We ran r²SCAN + SOC on CuGaOS in P21/c (remark: The undoped crystal's own electrons and holes change the coefficient by 10 μV/K or more up to 10¹⁹ per cm³ at 600 K and up to 10²⁰ at 900 K, and the second set's often at heavier doping and lower temperature too. Those values, of which some even have their sign reversed, hang on the gap, and on giving electrons and holes the same relaxation time. r2SCAN usually makes a gap too narrow. HSE06 gives these bands a gap of 1.33 eV) and found that its electrical conductivity divided by relaxation time (undoped, third-best conducting axis, 300 K) is 0.00080 ×10¹⁸ per Ω m s, its electrical conductivity divided by relaxation time (undoped, third-best conducting axis, 600 K) is 0.14 ×10¹⁸ per Ω m s and its electrical conductivity divided by relaxation time (undoped, third-best conducting axis, 900 K) is 0.86 ×10¹⁸ per Ω m s.
When Ag₂CdSSe₃Sn in Cm is calculated with r²SCAN + SOC (remark: The undoped crystal's own electrons and holes change the coefficient by 10 μV/K or more up to 10¹⁹ per cm³ at 600 K and up to 10²⁰ at 900 K, and the second set's often at heavier doping and lower temperature too. Those values, of which some even have their sign reversed, hang on the gap, and on giving electrons and holes the same relaxation time. r2SCAN usually makes a gap too narrow. HSE06 gives these bands a gap of 0.81 eV), the electrical conductivity divided by relaxation time (undoped, third-best conducting axis, 300 K) is 0.0066 ×10¹⁸ per Ω m s, the electrical conductivity divided by relaxation time (undoped, third-best conducting axis, 600 K) is 0.24 ×10¹⁸ per Ω m s and the electrical conductivity divided by relaxation time (undoped, third-best conducting axis, 900 K) is 0.97 ×10¹⁸ per Ω m s.
We ran r²SCAN + SOC on B₂S₄Sn in Cccm and found that its ratio of a-axis electrical conductivity to relaxation time at 900 K without doping is 0.00014 ×10¹⁸ per Ω m s, its conductivity-to-relaxation-time ratio (undoped, b direction, 900 K) is 4.8e-05 ×10¹⁸ per Ω m s and its undoped electrical conductivity over relaxation time along the c axis at 900 K is 0.00024 ×10¹⁸ per Ω m s.
When Cu3VSe2S2 in Cmm2 is calculated with r²SCAN + SOC (remark: The undoped crystal's own electrons and holes change the coefficient by 10 μV/K or more up to 10¹⁸ per cm³ at 900 K, and the second set's often at heavier doping and lower temperature too. Those values hang on the gap, and on giving electrons and holes the same relaxation time. r2SCAN usually makes a gap too narrow. HSE06 gives these bands a gap of 1.77 eV), the ratio of a-axis electrical conductivity to relaxation time at 600 K without doping is 0.00056 ×10¹⁸ per Ω m s, the ratio of a-axis electrical conductivity to relaxation time at 900 K without doping is 0.031 ×10¹⁸ per Ω m s, the conductivity-to-relaxation-time ratio (undoped, b direction, 600 K) is 0.00055 ×10¹⁸ per Ω m s, the conductivity-to-relaxation-time ratio (undoped, b direction, 900 K) is 0.032 ×10¹⁸ per Ω m s, the undoped electrical conductivity over relaxation time along the c axis at 600 K is 0.00050 ×10¹⁸ per Ω m s and the undoped electrical conductivity over relaxation time along the c axis at 900 K is 0.028 ×10¹⁸ per Ω m s.
When In₃S₈TiY₃ in R-3m is calculated with HSE06 + SOC, the σ/τ (undoped, 300 K) is 0.0034 ×10¹⁸ per Ω m s, the σ/τ (undoped, 600 K) is 0.17 ×10¹⁸ per Ω m s and the σ/τ (undoped, 900 K) is 0.84 ×10¹⁸ per Ω m s.
We ran HSE06 + SOC on molybdenum sulfoselenide (MoSeS) in P-6m2 and found that its σ/τ (undoped, 600 K) is 0.00080 ×10¹⁸ per Ω m s and its σ/τ (undoped, 900 K) is 0.029 ×10¹⁸ per Ω m s.
When Ca₂O₈W₃ in Cm is calculated with r²SCAN+U + SOC, the σ/τ (undoped, 900 K) is 0.00031 ×10¹⁸ per Ω m s.
When C9H9Br2CuN2 in C2/m is calculated with r²SCAN + SOC (remark: The undoped crystal's own electrons and holes change the coefficient by 10 μV/K or more up to 10¹⁹ per cm³ at 300 K, up to 10²¹ at 600 K and up to 10²¹ at 900 K, and the second set's often at heavier doping and lower temperature too. Those values, of which some even have their sign reversed, hang on the gap, and on giving electrons and holes the same relaxation time. r2SCAN usually makes a gap too narrow. HSE06 gives these bands a gap of 1.19 eV; The holes are so heavy that they may hop rather than move in bands, which the calculation assumes), the electrical conductivity per relaxation time σ/τ of the undoped material in its most conductive direction at 300 K is 0.021 ×10¹⁸ per Ω m s, the electrical conductivity per relaxation time σ/τ of the undoped material in its most conductive direction at 600 K is 0.83 ×10¹⁸ per Ω m s, the electrical conductivity per relaxation time σ/τ of the undoped material in its most conductive direction at 900 K is 2.9 ×10¹⁸ per Ω m s, the electrical conductivity divided by relaxation time (undoped, second-best conducting axis, 300 K) is 0.019 ×10¹⁸ per Ω m s, the electrical conductivity divided by relaxation time (undoped, second-best conducting axis, 600 K) is 0.38 ×10¹⁸ per Ω m s and the electrical conductivity divided by relaxation time (undoped, second-best conducting axis, 900 K) is 0.83 ×10¹⁸ per Ω m s.
We ran r²SCAN + SOC on BiSe₃Te in P2₁/m (remark: The undoped crystal's own electrons and holes change the coefficient by 10 μV/K or more up to 10²¹ per cm³ at 300 K, up to 10²¹ at 600 K and up to 10²¹ at 900 K, and the second set's often at heavier doping and lower temperature too. Those values, of which some even have their sign reversed, hang on the overlap, and on giving electrons and holes the same relaxation time. r2SCAN can close a real gap. HSE06 gives these bands no gap) and found that its electrical conductivity divided by relaxation time (undoped, third-best conducting axis, 300 K) is 20 ×10¹⁸ per Ω m s, its electrical conductivity divided by relaxation time (undoped, third-best conducting axis, 600 K) is 18 ×10¹⁸ per Ω m s and its electrical conductivity divided by relaxation time (undoped, third-best conducting axis, 900 K) is 17 ×10¹⁸ per Ω m s.
When BeHg₃S₄ in I-42m is calculated with HSE06 + SOC, the ratio of a-axis electrical conductivity to relaxation time at 900 K without doping is 0.0014 ×10¹⁸ per Ω m s and the undoped electrical conductivity over relaxation time along the c axis at 900 K is 0.0013 ×10¹⁸ per Ω m s.
We ran r²SCAN + SOC on Ag2CrO4 in Fd-3m (remark: The undoped crystal's own electrons and holes change the coefficient by 10 μV/K or more up to 10¹⁸ per cm³ at 900 K, and the second set's often at heavier doping and lower temperature too. Those values hang on the gap, and on giving electrons and holes the same relaxation time. r2SCAN usually makes a gap too narrow. HSE06 gives these bands a gap of 2.42 eV) and found that its σ/τ (undoped, 900 K) is 0.0024 ×10¹⁸ per Ω m s.
When Al₂Si₂Sr in P-3m1 is calculated with HSE06 + SOC, the σ/τ (undoped, 300 K) is 8.5 ×10¹⁸ per Ω m s, the σ/τ (undoped, 600 K) is 14 ×10¹⁸ per Ω m s and the σ/τ (undoped, 900 K) is 20 ×10¹⁸ per Ω m s.